Computed values

Within DFT-PBEsol, Heusler Ni2ZrAl is found to have a total magnetic moment per atom of 0.00 μB/atom.

Within DFT-r2SCAN, tetragonal K1 Li1 Te1 (P4/nmm) is found to have a total magnetic moment per atom of 0.00 μB/atom.

Within DFT-r2SCAN, Ta4FeSi (P4/mcc) is found to have a total magnetic moment per atom of 0.00 μB/atom.

Within DFT-r2SCAN, orthorhombic Pt3 Sc2 Si2 (Pbam) is found to have a total magnetic moment per atom of 0.00 μB/atom.

rhombohedral In1 K1 O2 (R-3m) was studied in DFT-r2SCAN, where its total magnetic moment per atom equals 0.00 μB/atom.

Within DFT-r2SCAN, hexagonal O2 Rb1 Sc1 (P6_3/mmc) is found to have a total magnetic moment per atom of 0.00 μB/atom.

Within DFT-r2SCAN, rhombohedral Na1 O2 Tl1 (R-3m) is found to have a total magnetic moment per atom of 0.00 μB/atom.

Within DFT-r2SCAN, hexagonal Pt9 Sc5 Si7 (P-6) is found to have a total magnetic moment per atom of 0.00 μB/atom.

L10 CuAu (P4/mmm) was studied in DFT-r2SCAN, where its total magnetic moment per atom equals 0.00 μB/atom.

Within DFT-r2SCAN, tetragonal Ba1 In3 Zn1 (I4mm) is found to have a total magnetic moment per atom of 0.00 μB/atom.

cubic Nb3Sn was studied in DFT-PBEsol, where its total magnetic moment per atom equals 0.00 μB/atom.

Within DFT-r2SCAN, rhombohedral Ce1 Rb1 Te2 (R-3m) is found to have a total magnetic moment per atom of 0.00 μB/atom.